DFT results

## peroxide defect (q = +2) formed by hole self-trapping in amorphous In-Zn oxide with In:Zn = 5:1, on atoms within a few Å of an O site at the top of the valence band, originally bonded to Zn at 1.97 Å, Zn at 1.99 Å, In at 2.11 Å, In at 2.28 Å
DD-PBE0 results
remark: a learned potential made the glass; not checked against measurements, and a related check on crystals missed; one site in one model
Ec − ε(0/2+): 1.22 eV
ε(0/2+) − Ev: 1.16 eV

## F on O's site in amorphous InGaZnO4 of low density (5.24 g/cm³), at an O site originally bonded to Ga at 1.86 Å, Ga at 1.88 Å, Zn at 2.04 Å
HSE06 (relaxed in HSE06) results
remark: a learned potential made the glass; not checked against measurements; one site in one model
Ec − ε(−/+): -0.64 eV